Computed values

| compound | case | functional | remark | In 3d core-level binding energy shift relative to the In average in the defect-free film [eV] |
|---|---|---|---|---|
| amorphous InGaZnO4 | In atom (neighbours O at 2.07, 2.16, 2.18, 2.20 and 2.52 Å; H at 1.86 Å; nearest metal Ga at 3.01 Å; 1.86 Å from the defect) at an O vacancy holding one H (charge -1; as H on metal; the missing O was bonded to 3 In; nearest metals In at 1.9 Å, In at 2.0 Å, In at 2.2 Å, Zn at 3.0 Å and In at 3.1 Å) | LAK ΔSCF on r²SCAN geometries | not checked against measurements; a learned potential made the glass; it may ionize in a larger cell; metals trap two of the electrons, and in HSE06 such forms are almost never as stable as charge +1; without the cell's charged background, about 0.2 eV higher per unit of positive charge | -0.08 |